First-principles data

Compound & Symmetry & Functional & Remark & Result \\
\hline
CuFeGaRhO5 & P3m1 & r²SCAN+U+rVV10 & with a gain too small to trust & spin rotation per unit length along the spiral propagation direction 764 ° per nm \\
Ni2ScRuO6 & R3 & r²SCAN+U & with a gain too small to trust & spin rotation per unit length along the spiral propagation direction 117 ° per nm; spin-spiral period 31 angstrom; deviation from collinearity of the nearest mutually rotated spins in the spin spiral 51 deg \\
Cu2CdO4 & Fd-3m & r²SCAN+U & with a gain too small to trust & spin rotation per unit length along the spiral propagation direction 126 ° per nm; spin-spiral period 29 angstrom; deviation from collinearity of the nearest mutually rotated spins in the spin spiral 27 deg \\
Pr2PtGeRu2O12 & P312 & r²SCAN+rVV10 & with a gain too small to trust & spin rotation per unit length along the spiral propagation direction 492 ° per nm; spin-spiral period 7 angstrom; deviation from collinearity of the nearest mutually rotated spins in the spin spiral 78 deg \\